Computed values

low-density a-InGaZnO4 (ρ = 5.53 g/cm³), In atom (neighbours O at 2.03, 2.14, 2.18 and 2.25 Å; nearest metal Zn at 2.96 Å; 1.88 Å from the defect) with the most spin in its sphere at an O vacancy (charge +1; the missing O was bonded to 2 In and 2 Zn; nearest metals In at 1.9 Å, In at 2.2 Å, Zn at 2.4 Å, Zn at 3.1 Å and Zn at 3.6 Å) by LAK on r2SCAN geometries (remark: not checked against measurements; a learned potential made the glass; the isotropic part lacks core polarization; this form is never the stable one in HSE06) → A_iso(¹¹⁵In) 2643 MHz, principal ¹¹⁵In hyperfine coupling constant of least magnitude 2562 MHz, ¹¹⁵In hyperfine coupling tensor principal component (intermediate in magnitude) 2565 MHz, largest-magnitude principal value of the ¹¹⁵In hyperfine tensor 2801 MHz